Calculated properties

Q: What does r²SCAN on HSE06 geometries give for Ni replacing Al in aluminum nitride AlN (charge 0, spin 3/2, about C3v symmetry)?
A: The total spin population on the Al atoms is 0.09 electrons, the total spin population on the N atoms is 1.06 electrons and the total spin population on the Ni atoms is 1.86 electrons.

Task: estimate the DD-PBE0 on HSE06 geometries result for the La-C pair (La(Al)–C(O)) in alpha-Al2O3 (charge -1, spin 1/2, about C1 symmetry).
Answer: total spin population on the Al atoms 0.03 electrons, total spin population on the C atoms 0.75 electrons, total spin population on the La atoms 0.09 electrons and total spin population on the O atoms 0.13 electrons

Q: What does r²SCAN on HSE06 geometries give for the Ta-Al pair (Ta(Hf)–Al(Hf)) in hafnium zirconium oxide HfZrO4 (Pc, monoclinic) (polar orthorhombic phase, Hf and Zr in alternate (001) planes, charge +1, spin 1/2, about C1 symmetry)?
A: The total spin population on the Al atoms is -0.01 electrons, the total spin population on the Hf atoms is -0.01 electrons, the total spin population on the O atoms is 1.03 electrons, the total spin population on the Ta atoms is 0.00 electrons and the total spin population on the Zr atoms is -0.01 electrons.